Compound; Symmetry; Theory; Result
ZrPdSb; Pnma, no. 62; r²SCAN; "mean Bader charge (Zr) 1.44 e; mean Bader charge (Pd) -0.81 e; mean Bader charge (Sb) -0.64 e"
Hf₂ON₂; P1, no. 1; r2SCAN shifted to the HSE06 gap; "onset of direct absorption at 1 per μm 3.69 eV; computed onset above band gap 0.53 eV; onset of direct absorption at 10 per μm 4.21 eV; direct absorption at 589 nm 0.00 per μm; efficiency of an ideal solar cell 0.5 μm thick by direct absorption 1.1 %"